α-cristobalite SiO2(101) with 2.4 OSiMe3 and 2.4 OH per nm², C atom (in C5H2F6O2; bonded to 3 F and C; one of 2 alike) of reacted hexafluoroacetylacetone (enol) (turned into C6H5F6O2 (with CH3 from the slab, on Si)), coverage 0.61 per nm² by r2SCAN+rVV10 (remark: one of several forms of this termination; other products may be lower) → C-F bond distance 1.34 Å, interatomic distance between bonded C atoms 1.51 Å, vertical position with respect to the top non-H surface atom prior to adsorption 3.3 Å